Calculated properties

| formula | symmetry | case | functional | remark | separation of the vanadium–nitrogen neighbours most extended by the load at 42.5% applied tensile strain [angstrom] | separation of the vanadium–nitrogen neighbours most extended by the load at 45% applied tensile strain [angstrom] | separation of the vanadium–nitrogen neighbours most extended by the load at 47.5% applied tensile strain [angstrom] | separation of the vanadium–nitrogen neighbours most extended by the load at 50% applied tensile strain [angstrom] | separation of the vanadium–nitrogen neighbours most extended by the load at 52.5% applied tensile strain [angstrom] | separation of the vanadium–nitrogen neighbours most extended by the load at 55% applied tensile strain [angstrom] |
|---|---|---|---|---|---|---|---|---|---|---|
| vanadium nitride | Fm-3m | in tension along [111], other stresses relaxed | DFT-r2SCAN | in r2SCAN the structure is unstable, or nearly so, even before it's strained | 2.277 | 2.296 | 2.315 | 2.335 | 2.355 | 2.376 |